Computed values

Compound & Symmetry & Case & Theory & Result \\
\hline
HfZr₇Si₈ & Cm & - & MS-PBEl & density of states within about 0.4 eV of the Fermi level 0.295 states/eV per atom \\
K₂CaMgAs₂ & P4̄m2 & Sn replacing As (Sn_As), 1 in 8 & DFT (r2SCAN) & net spin moment of the cell 1 μB; largest spin moment on one atom 0.374 μB \\
Sr₂Rh₄InAs₃ & P4̄m2 & - & hybrid DFT (HSE06) & density of states within about 0.4 eV of the Fermi level 0.419 states/eV per atom \\
In₂TiF₆ & C2/m & (010) slab, 11.3 Å film & DFT (PBEsol) & mean distance to the nearest neighbour 2.006 Å; distance between the film's outermost nuclei 9.937 Å; shortest distance between two atoms 1.809 Å \\
Sc₃AlGe₂Se₂ & I4/mmm & - & DFT (PBEsol) & energy of formation -0.98 eV per atom \\
LaYAl2 & P4/mmm & Ga substituting for Al, 1 in 16 & hybrid DFT (HSE06) & density of states within about 0.4 eV of the Fermi level 0.352 states/eV per atom \\
BaZnTiSe₄ & P4/nbm & - & GLLB-SC & hole mass (harmonic mean over directions) 0.798 m_e \\
Mg₄LaIr₂ & P4₂/mnm & (100) slab, 8.4 Å film & DFT (r2SCAN) & work function 3.67 eV \\